{"compound": "Sc3BeSi3", "space_group": "Imm2", "system": "(100) surface", "method": "r2SCAN meta-GGA", "surface energy per unit area [J/m^2]": 1.7}
{"compound": "orthorhombic LaAsTe", "space_group": "Pnma, No. 62", "method": "r²SCANh", "calculated smallest valence-to-conduction band separation at the same k-point [eV]": 0.59, "calculated E_g^SOC [eV]": 0.51, "mass per unit volume [g/cm3]": 6.56, "signed distance to the hull of all other phases (positive above) [meV per atom]": -43}
{"compound": "rhombohedral TlAuO2(01-12)", "space_group": "R-3m, No. 166", "method": "r2SCAN meta-GGA", "vacuum work function [eV]": 5.6}
{"compound": "rhombohedral LiZr4Se8", "space_group": "R-3m, No. 166", "method": "r2SCAN meta-GGA", "cell volume per atom [Å3/atom]": 25}
{"compound": "pyrochlore Sc2Si2O7", "space_group": "Fd-3m", "system": "N on O's site", "method": "r²SCAN, against HSE06's band edges", "position of the defect's donor level below E_CBM [eV]": 4.26, "acceptor energy level E_A measured from the top of the valence band [eV]": 2.09, "min(E_T − E_V, E_C − E_T) for the deepest defect level [eV]": 2.09, "defect PL peak position [eV]": 2.16, "classical capture barrier [eV]": 0.82}
{"compound": "boron subarsenide (B6As)", "method": "G₀W₀@r²SCAN (with r²SCAN's spin-orbit coupling added)", "calculated lowest direct G₀W₀ quasiparticle gap including SOC [eV]": 3.77, "calculated offset of the smallest direct gap above the band gap in G0W0 with SOC [eV]": 0.20}
{"compound": "monoclinic Ca2AgSi2", "space_group": "C2/m, No. 12", "method": "r2SCAN meta-GGA", "total magnetic moment per atom [Bohr magnetons per atom]": 0.0}
{"compound": "tetragonal Y4AsS3", "space_group": "I4/mmm, No. 139", "method": "r2SCAN meta-GGA", "remark": "100% if the elements aren't told apart", "percentage area of the main crystallographic form in the equilibrium habit [%]": 66}